Computed values

SnSSe (space group P3m1, No. 156); r²SCAN; mean density of states in a window of roughly ±0.4 eV centred on E_F 0.340 states/eV per atom
Ti3GeO8 (space group Cmmm, No. 65); GGA-PBE; atomic volume 10.5 Å^3/atom
15R-ZnS (space group R3m), -3% biaxial strain in the (0001) plane, other dimensions held; GGA-PBE; orientationally averaged effective hole mass (harmonic average) 0.433 m0; total energy per atom referenced to zero strain 21.37 meV atom⁻¹; mean in-plane normal stress in the tension-positive convention -5.760 GPa; vs experiment: unstrained ZnS (phase not stated): hole mass 0.58 m_e
TiMo (space group Cmmm); EAM (force field) (remark: doubtful: it relaxed to a cell whose proportions differ from the given one's by over 8%); atomic volume 16.5 Å^3/atom